{"formula": "cementite-type Cr₃C(010) surface", "case": "terminated by Cr over CrC", "xc": "DFT-r2SCAN", "local magnetic moment of the topmost Cr atoms [μ_B]": 3.05}
{"formula": "orthorhombic InSb₃S₆", "sg": "Cmc2₁, No. 36", "xc": "r²SCAN+rVV10", "minimum indium–sulfur bond distance d_min [angstrom]": 2.42, "minimum antimony–sulfur bond distance d_min [angstrom]": 2.46}
{"formula": "c-Zr₃N₄(100) surface", "sg": "I4̄3d, No. 220", "case": "terminated by half a layer of Zr over 2 N, from the bulk band edges", "xc": "DFT-HSE06", "conduction band minimum below the vacuum level [eV]": 2.17}
{"formula": "triclinic C₁₀H₁₂Cl₂CuN₄O₂", "sg": "P1̄, No. 2", "xc": "r²SCAN+rVV10", "minimum copper–chlorine bond distance d_min [angstrom]": 2.27}